Calculated properties

Q: What does r2SCAN+U give for YNiNbO5 in Imm2?
A: The magnetization M is 0.0 Bohr magnetons per atom.

Task: estimate the r2SCAN result for KNb2Fe4P4 in #139.
Answer: magnetization M 0.0 Bohr magnetons per atom